First-principles data

crystal; case; method; remark; result
hydroxylated anatase TiO2(001) slab with 4.7 terminally bound OH per nm² of surface; Hf atom (bonded to 4 Br, and to 4 O of the surface) of intact adsorbed HfBr4, at a coverage of 0.78/nm²; HSE06 ΔSCF on r2SCAN+rVV10 geometries; "its lab check passed, but had no case like this; the real surface's full reconstruction is left out; its calibration, in a metal, may not carry over; less sure for a transition metal in a compound"; EB(Hf 4f7/2) (adsorbate-free surface E_vac = 0, calibrated to one experimental line) 22.42 eV
amorphous In-Ga-Zn-O (In:Ga:Zn = 5:1:6); O atom (bonded to 2 In and 2 Zn at 2.02 to 2.22 Å), sample 5, generated by quenching, no defect introduced; r²SCAN; "such values missed their lab check; a learned potential made the glass"; "¹⁷O quadrupole coupling constant (C_Q) -1.95 MHz; electric field gradient asymmetry parameter 0.64"
monoclinic hafnium dioxide; (N_O + Nb_Hf) complex, lowest-energy configuration for each charge state; r²SCAN; "the pair may not be bound; the supercell may bias an open shell's anisotropy; not checked against measurements"; "strain derivative of the defect formation energy, dE_f/dε, for biaxial tension in the (001) plane, q = -2, EF at the VBM -107 meV/%; strain derivative of the defect formation energy under uniaxial tension along [100], charge state -2, Fermi level at the VBM -121 meV/%"
cleavage of the Ge–Ge bond in GeH2(GeH3)-GeH3 (Ge cluster model) by HF in aqueous solution; 4 additional explicit water molecules, 1 M etchant, direct pathway without adduct formation; PBE0-D3(BJ)/SMD//B3LYP-D4; "this method missed its lab check; a structure keeps a stray imaginary mode"; relative free energy of the TS (Ge-F formation, Ge-Ge cleavage and 4 H transfers, separated reactants = 0, 25 °C) 158.8 kJ/mol